First-principles data

Crystal; System; Theory; Remark; Electron affinity (from the bulk band edge, mean of both faces) [eV]
free-standing (112) slab of tetragonal (P42/nmc) ZrO2 with 8 cation layers; indexed with a = 3.6 Å, b = 3.6 Å, c = 5.2 Å, 1 × (O → NH) per 37 Å² on each surface; HSE06 on r2SCAN+rVV10 geometries; "not checked against measurements; it may have no barrier to the lower form; sensitive to the arrangement of H; only metastable; the k-mesh can miss a band edge"; 2.12
substrate-free HfO2 film 8 cation layers thick, cut parallel to the (111) plane of the cubic Fm-3m crystal; uncovered surfaces, symmetry kept fixed; one-shot HSE06 on r2SCAN+rVV10 orbitals and geometries; "not checked against measurements; keeps its phase only while its symmetry is held; the k-mesh can miss a band edge"; 2.45
free-standing (100) slab of monoclinic (P21/c) Hf0.5Zr0.5O2 with 6 cation layers; 3 H2O adsorbed on each side of the slab per 27 Å² cell, alternating Hf and Zr cation planes; HSE06 on r2SCAN+rVV10 geometries; "not checked against measurements; some molecules are loosely bound and turn easily; sensitive to the arrangement of H; the k-mesh can miss a band edge"; 1.95